* amorphous InGaZnO4 (a-InGaZnO4), O atom (bonded to 1 In and 2 Ga; to 1 In, 2 Ga and 1 Zn without the defect; 2.72 Å from the defect) at an O vacancy holding one H (charge -1; as H on metal; the missing O was bonded to 1 In, 1 Ga and 1 Zn; nearest metals Zn at 2.0 Å, In at 2.1 Å, Ga at 2.2 Å, Ga at 2.6 Å and Ga at 2.9 Å): HSE06 on r2SCAN geometries (remark: such values missed their lab check; a learned potential made the glass; it may ionize in a larger cell; metals trap two of the electrons, and in HSE06 such forms are almost never as stable as charge +1) NQCC C_Q for ¹⁷O 4.92 MHz